Simulation summary

DFT-PBEsol gives the band of the bend of OH bonded to Si (mixed with the Si-O stretch of OH bonded to Si; motion of the slab's own bonds; one mode per cell) at the reacting site before the step O-H* + Ir(MeCp)(chd) → O-Ir(chd)* + MeCpH (chd = 1,3-cyclohexadiene) on (101) surface of α-cristobalite SiO2 with 4.9 Q³ silanols/nm² (1.6 nm² per periodic cell) (remark: such values missed their lab check in r2SCAN+rVV10) a harmonic normal-mode frequency of 990 1/cm.
DFT-HSE06 gives a pair made of a Se-on-S substitution and H at an interstitial site in 2H-MoS2 (2H polytype, at the measured lattice, charge +1, C3v symmetry, local vibrational mode: the highest of 2, mainly a stretch of S-H) a mode frequency (harmonic) of 2500 1/cm.
rev-vdW-DF2 gives the band of the symmetric Hf-O stretch of OH bonded to two Hf (mixed with the Hf-O stretch of OH bonded to Hf; one mode per cell) at the reacting site before the step O-H* + MoO2Cl2 → O-MoO2Cl* + HCl on a-HfO2 (6.7 OH/nm²) (1.2 nm² per periodic cell) (remark: such values missed their lab check in r2SCAN+rVV10; one small patch, and a learned potential made the glass; less sure, as it couples to atoms that were held) a harmonic normal-mode frequency of 504 1/cm.
DFT-r2SCAN predicts that a pair made of an Ag-on-Zn substitution and Li at an interstitial site in zinc oxide (ZnO) (charge +1, Cs symmetry, local vibrational mode: the 3rd highest of 5, in a phonon gap) (remark: its lab check passed, but had no case like this) has a mode frequency (harmonic) of 359 1/cm.
r2SCAN+rVV10 gives the band of the antisymmetric C-H stretch of CH3 bonded to C (4 modes per cell) at the reacting site after the step ZnEt2 → ZnEt* + Et* on uncovered (111) face of iridium (1.0 nm² per periodic cell) (remark: such values missed their lab check in r2SCAN+rVV10; noisy force constants; the product may have lower forms) an intensity-weighted harmonic frequency ΣI_iω_i/ΣI_i of 3033 1/cm, an anharmonicity-corrected wavenumber (Morse model) of 2901 1/cm and a harmonic wavenumber ν̃ of the deuterated analogue (D instead of H) of 2243 1/cm.
HSE06 at r2SCAN's lattice gives Al on Si's site next to interstitial O in 4H-SiC (P63mc) (4H polytype, charge 0, Cs symmetry, local vibrational mode: the highest of 2, mainly a stretch of C-O) a mode frequency (harmonic) of 1288 1/cm.
r2SCAN+rVV10 gives the band of the bend of OH bonded to three Al (the 3rd highest in wavenumber of 4 such; one mode per cell) at the reacting site after the step O-H* + HfCl4 → O-HfCl3* + HCl on hydroxyl-covered α-Al2O3(1-102) with terminal OH at 4.1/nm² and bridge-bonded OH at 4.1/nm² (1.2 nm² per periodic cell) (remark: such values missed their lab check in r2SCAN+rVV10; the product may have lower forms) a harmonic normal-mode frequency of 945 1/cm and a harmonic wavenumber ν̃ of the deuterated analogue (D instead of H) of 727 1/cm.
DFT-PBEsol predicts that the band of the Si-Cl stretch of Cl bonded to Si (4 modes per cell) on dimerized 2×1 (100) surface of Si0.5Ge0.5 with one chlorine atom chemisorbed on each dimer atom (1.2 nm² per periodic cell) (remark: one random arrangement of the alloy) has an intensity-weighted harmonic frequency ΣI_iω_i/ΣI_i of 557 1/cm.
RPBE at r2SCAN's lattice gives a pair made of an Al-on-Ga substitution and the Ga vacancy in indium gallium zinc oxide (InGaZnO4) (P2/m, No. 10) (Ga and Zn ordered in rows, charge -3, C1 symmetry, local vibrational mode: the 2nd highest of 2 found about its light atoms, mostly of atoms other than the defect's Al) (remark: its lab check passed, but had no case like this; may lie within the host's longitudinal optical band) a mode frequency (harmonic) of 694 1/cm.
DFT-r2SCAN predicts that a pair made of a Zr-on-Al substitution and a N self-interstitial in aluminum nitride (AlN) (charge -2, Cs symmetry, local vibrational mode: the highest of 3) has a mode frequency (harmonic) of 1084 1/cm, a vibrational wavenumber in the harmonic approximation using a cell with 72 sites and a single k point of 1074 1/cm, a harmonic wavenumber after ¹⁴N → ¹⁵N isotopic substitution at the defect N atom of 1080 1/cm and a harmonic wavenumber ν̃ with one nitrogen-14 atom 2.28 Å from the defect's nitrogen replaced by nitrogen-15 of 1057 1/cm.
DFT-PBEsol predicts that the band of the rock of CH3 bonded to Si (the highest in wavenumber of 3 such; 3 modes per cell) at the reacting site before the step SiMe3* → SiMe2* + Me* (earlier: SiMe3(NMe2) dissociates at its bond to NMe2) on bare Al(111) (1.1 nm² cell) (remark: such values missed their lab check in r2SCAN+rVV10) has an intensity-weighted harmonic frequency ΣI_iω_i/ΣI_i of 800 1/cm.
r2SCAN+rVV10 predicts that the band of the rock of CH3 bonded to N (the 3rd highest in wavenumber of 4 such; one mode per cell) at the reacting site after the step SiMe3(NMe2) → SiMe3* + NMe2* on bare Ge(100), with buckled dimers (p(2×2)) (1.3 nm² cell) (remark: the product may have lower forms) has a harmonic normal-mode frequency of 1105 1/cm and a harmonic wavenumber ν̃ of the deuterated analogue (D instead of H) of 845 1/cm.
r2SCAN+rVV10 gives the band of the scissor of SiH2 bonded to Cl and Ge (one mode per cell) at the reacting site after the step SiH3Cl(g) → SiH2Cl* + H* (at the two atoms of one dimer (bare Si and bare Ge)) on silicon (001) (clean, 2x1 reconstruction) (2.4 nm² per periodic cell) (remark: the product may have lower forms) a harmonic normal-mode frequency of 927 1/cm and a harmonic wavenumber ν̃ of the deuterated analogue (D instead of H) of 671 1/cm.
PBEsol at r2SCAN's lattice gives a pair made of a Si-on-Zr substitution and an Y-on-Zr substitution in baddeleyite (O2Zr) (charge -1, C1 symmetry, local vibrational mode: the 2nd highest of 3) (remark: its lab check passed, but had no case like this) a mode frequency (harmonic) of 875 1/cm.
rev-vdW-DF2 gives the band of the bend of OH bonded to Ga (5 modes per cell) at the reacting site before the step O-H* + MoO2Cl2 → O-MoO2Cl* + HCl on GaAs(110), with one OH on each top Ga and one H on each top As (1.4 nm² cell) an intensity-weighted harmonic frequency ΣI_iω_i/ΣI_i of 841 1/cm.
r2SCAN+rVV10 gives a gain peak (mostly the C-O stretch of CO bonded to Ni and Ru) in the infrared difference spectrum (after less before, reacting groups only, field normal to the surface, 20 cm-1 line width) of the step Ni(CO)4 → Ni(CO)3* + CO* on bare Ru(0001) (1.0 nm² cell) (remark: such values missed their lab check in r2SCAN+rVV10; the product may have lower forms) a harmonic normal-mode frequency of 1915 1/cm.
PBEsol at r2SCAN's lattice predicts that a pair made of a Ti-on-Hf substitution and H at an interstitial site in hafnium zirconium oxide (HfZrO4) (Pc, No. 7) (polar orthorhombic phase, Hf and Zr in alternate (001) planes, charge 0, C1 symmetry, local vibrational mode: the 3rd highest of 3, a bend or wag of H across its bond to O) (remark: may lie within the host's longitudinal optical band) has a mode frequency (harmonic) of 756 1/cm.
r2SCAN+rVV10 gives the band of the free N-H stretch of hydrogen-bonded NH2 bonded to Hf and Si (one mode per cell) at the reacting site after the step N-H* + Hf(NMe2)4 → N-Hf(NMe2)3* + HNMe2 on β-Si3N4(10-10) covered with NH2 (4.5 nm⁻²) and NH (4.5 nm⁻²) (1.3 nm² per periodic cell) (remark: such values missed their lab check in r2SCAN+rVV10; the product may have lower forms) a harmonic normal-mode frequency of 3456 1/cm and a harmonic wavenumber ν̃ of the deuterated analogue (D instead of H) of 2528 1/cm.
PBEsol at r2SCAN's lattice gives B on Ga's site next to Mn on Ga's site in wurtzite GaN (P63mc) (charge -1, C1 symmetry, local vibrational mode: the highest of 7, mainly a stretch of N-B) a mode frequency (harmonic) of 801 1/cm.
DFT-PBEsol gives a pair made of the S vacancy and H at an interstitial site in tungstenite (S2W) (P63/mmc, No. 194) (2H polytype, at the measured lattice, charge -1, C3v symmetry, local vibrational mode: the 2nd highest of 2, 2-fold degenerate) (remark: the ground state's spin is unsure) a mode frequency (harmonic) of 560 1/cm.
DFT-PBEsol gives the band of the Ru-O stretch of O bonded to Ru (one mode per cell) at the reacting site after the step RuO4 → RuO3* + O* on bare Pt(111) (1.1 nm² cell) (remark: such values missed their lab check in r2SCAN+rVV10; the product may have lower forms) a harmonic normal-mode frequency of 947 1/cm.
rev-vdW-DF2 gives the band of the antisymmetric Si-C stretch of CH3 bonded to Si (mixed with the rock of CH3 bonded to Si; 2 modes per cell) at the reacting site after the step SiMe3(NMe2) → SiMe3* + NMe2* on uncovered (111) face of rhodium (1.0 nm² per periodic cell) (remark: such values missed their lab check in r2SCAN+rVV10; the product may have lower forms) an intensity-weighted harmonic frequency ΣI_iω_i/ΣI_i of 642 1/cm.
RPBE at r2SCAN's lattice predicts that a pair made of a substitutional Mg impurity and H at an interstitial site in C (Fd-3m, No. 227) (charge -1, Cs symmetry, local vibrational mode: the 3rd highest of 4, mostly of atoms other than the defect's H and Mg) (remark: may depend on the cell's size and k-points) has a mode frequency (harmonic) of 1368 1/cm.
DFT-r2SCAN predicts that a pair made of an In-on-Zn substitution and a Li-on-Zn substitution in zinc selenide (ZnSe) (charge 0, Cs symmetry, local vibrational mode: the 2nd highest of 3) has a mode frequency (harmonic) of 399 1/cm, a vibrational wavenumber in the harmonic approximation using a cell with 64 sites and a single k point of 412 1/cm and an ω_harm (⁶Li substituted for ⁷Li at the defect Li) of 429 1/cm.
DFT-r2SCAN gives a pair made of an O-on-P substitution and antisite P on the In sublattice in indium phosphide (InP) (charge +1, C3v symmetry, local vibrational mode: the 4th highest of 7 found about its light atoms, mostly of atoms other than the defect's O and P, in a phonon gap) (remark: its lab check passed, but had no case like this; further local modes may be missing) a mode frequency (harmonic) of 268 1/cm.
rev-vdW-DF2 predicts that the band of the wag of H bonded to Mo and Si (one mode per cell) at the reacting site after the step SiH4 → SiH3* + H* on bare Mo(110) (1.1 nm² cell) (remark: such values missed their lab check in r2SCAN+rVV10; the product may have lower forms) has a harmonic normal-mode frequency of 330 1/cm.
HSE06 at r2SCAN's lattice gives antisite S on the Zn sublattice in zinc-blende SZn (charge +1, Cs but nearly C2v symmetry, local vibrational mode: the highest of 3) a vibrational wavenumber in the harmonic approximation using a cell with 64 sites and a single k point of 437 1/cm.
RPBE at r2SCAN's lattice predicts that Zr on Y's site next to interstitial H in cubic Y2O3 (Ia-3) (charge 0, C1 symmetry, local vibrational mode: the 2nd highest of 3) has a mode frequency (harmonic) of 1082 1/cm.
rev-vdW-DF2 gives the band of the scissor of AsH2 bonded to Si (one mode per cell) at the reacting site after the step AsH3(g) → AsH2* + H* (at the two atoms of one dimer (bare Si and bare Si)) on clean Si0.25Ge0.75(001)-2×1 (2.5 nm² cell) (remark: the product may have lower forms) a harmonic normal-mode frequency of 938 1/cm.
RPBE at r2SCAN's lattice predicts that a pair made of a Si-on-Al substitution and H at an interstitial site in rhombohedral perovskite AlLaO3 (charge 0, C1 symmetry, local vibrational mode: the 3rd highest of 3) (remark: may depend on the cell's size and k-points) has a mode frequency (harmonic) of 1222 1/cm.